Calculated properties

- hexagonal MoS2 (0001) on top of XeF4 (10-2): r²SCAN+rVV10 work of separation (WoS) 0.16 J/m², shortest film–substrate distance 3.00 Å, interface dipole potential step ΔV -0.15 eV